Simulation summary

PtPdMn2 intermetallic (C2/m)
functional: DFT (PBEsol)
remark: not the ground state
mass per unit volume: 11.82 g/cm³
⟨d_NN⟩: 2.655 Å
a-axis lattice constant: 8.577 Å
lattice constant b: 2.811 Å
c-axis length: 4.878 Å
β (conventional cell): 100.8 °

Y4Mn3Ga16 (P4/mmm)
functional: DFT (PBE)
atomic volume: 18.2 Å³ per atom

trisodium vanadate (I-42m), biaxially strained by +1.6% in the (001) plane
functional: DFT (PBEsol)
remark: without LO-TO splitting
highest optical phonon frequency at Γ: 819 cm-1

Ti2PdAu (Pmm2)
functional: MACE-MPA-0 (machine-learned potential)
atomic volume: 16.3 Å³ per atom

vanadium palladium silicide V6PdSi (Pm-3)
functional: MACE-MPA-0 (machine-learned potential)
polycrystalline shear modulus in the Voigt-Reuss-Hill approximation: 71.71 GPa
Young's modulus E in the Hill approximation: 188.8 GPa
elastic tensor component C11: 274.0 GPa
elastic tensor component C12: 119.5 GPa
elastic tensor component C44: 68.26 GPa

zinc diselenide (P63/mmc)
functional: PBE+D3(BJ)
ΔE relative to the pyrite structure: 302.1 meV atom⁻¹

Ti2VCu3 intermetallic (P3m1), at 4 GPa
functional: DFT-LDA
atomic volume: 12.4 Å³ per atom

titanium monosilicide (R-3m)
functional: r2SCAN meta-GGA
DOS near E_F (about ±0.2 eV): 0.750 states/eV per atom
mean Fermi velocity ⟨v_F⟩: 4.292 10⁵ m/s

LiCaAgAl intermetallic (F-43m), at 10 GPa
functional: r2SCAN meta-GGA
DOS near E_F (about ±0.2 eV): 0.471 states/eV per atom
mean Fermi velocity ⟨v_F⟩: 5.154 10⁵ m/s

AlBN2 (P-6m2), at 3 GPa
functional: PBE+D3(BJ)
calculated smallest valence-to-conduction band gap at the same k-point: 2.102 eV

NbSnSe4 (P2/m)
functional: DFT-LDA
DOS near E_F (about ±0.2 eV): 0.488 states/eV per atom

PtCuAl3 (P3m1)
functional: DFT (PBE)
lowest zone-center optical phonon frequency (negative if imaginary): 107.2 cm-1